Simulation summary

* CuMgZnGaS4 (I-4): LAK (remark: doubtful: it includes the strain energy of another functional's geometry) mixing energy relative to CuZn2GaS4 and CuMg2GaS4 in the I-42m structure 0.996 meV atom⁻¹